Computed values

| Crystal | Symmetry | Case | Functional | Remark | γ_surf [J/m2] |
|---|---|---|---|---|---|
| Sr2Au(0 0 1) surface | Pnnm | 4.5 Å film | GGA-PBEsol | - | 0.57 |
| HfFeGe | P4/nmm | (001) surface, 18.7 Å film | r²SCAN | - | 1.12 |
| Nb6Mo(1 0 0) surface | C2/m | 10.2 Å film | r²SCAN | - | 2.47 |
| ZrCd(1 1 0) surface | P4/nmm | 6.5 Å film | DFT-LDA | doubtful: it includes the strain energy of another functional's geometry | 1.61 |
| Hg2Zn3Se5 | Imm2 | (100) surface, 8.2 Å film | Stillinger-Weber (force field) | - | 0.75 |
| Sc2IrAl | P4/mmm | (110) surface, 11.6 Å film | PET-OMat-S (machine-learned potential) | - | 1.33 |
| La3Bi2Te(0 0 1) surface | Immm | 13.8 Å film | PET-OMAD-S (machine-learned potential) | - | 0.71 |
| MgCu2In | Fm-3m | (110) surface, 6.6 Å film | r2SCAN+SOC | doubtful: it includes the strain energy of another functional's geometry | 0.99 |
| W3Cr(1 1 0) surface | Fm-3m | 4.4 Å film | GGA-PBEsol | - | 3.33 |
| LaRuZn | P-62m | (10-10) surface, 6.0 Å film | r2SCAN+rVV10+SOC | - | 1.35 |
| V2CoNi2Si4(1 0 0) surface | I4mm | 7.5 Å film | GGA-PBEsol | - | 1.86 |
| V2AgO6(1 0 0) surface | P-1 | 10.4 Å film | PET-OMat-S (machine-learned potential) | - | 0.36 |
| FeSi2 | P4/mmm | (101) surface, 4.8 Å film | HSE | doubtful: it includes the strain energy of another functional's geometry | 1.70 |
| ordered PdSe0.5S1.5(1 0 0) surface | P21 | 5.8 Å film | r2SCAN+rVV10 | doubtful: it includes the strain energy of another functional's geometry | 0.50 |
| Sc3PTe(0 1 0) surface | P21/m | 5.8 Å film | DFT-LDA | doubtful: it includes the strain energy of another functional's geometry | 1.45 |
| GaAlBAs3(1 0 0) surface | Imm2 | 3.8 Å film | HSE | doubtful: it includes the strain energy of another functional's geometry | 0.57 |
| Ru2CoAl3(1 0 1) surface | P4/mmm | 13.9 Å film | GGA-PBEsol | - | 2.81 |
| Ti2InGa | P4/mmm | (110) surface, 8.1 Å film | SevenNet-l3i5 (machine-learned potential) | - | 1.17 |
| Pt4Ag(0 0 1) surface | C2/m | 12.0 Å film | EAM (force field) | - | 2.85 |
| Ca2Mg4Zn(0001) surface | R-3m | 22.2 Å film | PET-MAD-S 1.6 (machine-learned potential) | - | 0.62 |
| Sr2RhGa(11-20) surface | R3m | 6.4 Å film | vdW-DF-cx | doubtful: it includes the strain energy of another functional's geometry | 0.93 |
| ScAlGe(1 0 0) surface | P4/nmm | 3.9 Å film | BEEF-vdW | doubtful: it includes the strain energy of another functional's geometry | 1.21 |
| TaNbCrRu(1 1 0) surface | P4mm | 6.6 Å film | GGA-PBEsol | - | 3.00 |
| Fe3GaAl(10-11) surface | R-3m | 8.3 Å film | GGA-PBEsol | - | 2.08 |
| Pd2Au6Al(1 0 0) surface | C2/m | 14.1 Å film | vdW-DF3-opt2 | doubtful: it includes the strain energy of another functional's geometry | 1.23 |
| NbWMo4(1 0 0) surface | Cmm2 | 7.9 Å film | GGA-PBEsol | - | 3.60 |
| TiW2NbO8 | Cmm2 | (010) surface, 6.9 Å film | DFT-LDA | doubtful: it includes the strain energy of another functional's geometry | 1.50 |
| MnFeGa(1 1 0) surface | I4mm | 3.7 Å film | GGA-PBEsol | - | 2.25 |
| ordered PbSe0.5Te0.5(0 0 1) surface | I41/amd | 9.4 Å film | HSE | - | 0.23 |
| V3Se4(0 1 0) surface | C2/m | 5.0 Å film | SevenNet-l3i5 (machine-learned potential) | not the ground state | 0.60 |
| RhCu2In | I-4m2 | (100) surface, 7.8 Å film | r2SCAN+SOC | doubtful: it includes the strain energy of another functional's geometry | 1.56 |
| VCu2(10-10) surface | P6/mmm | 10.7 Å film | HSE | doubtful: it includes the strain energy of another functional's geometry | 2.40 |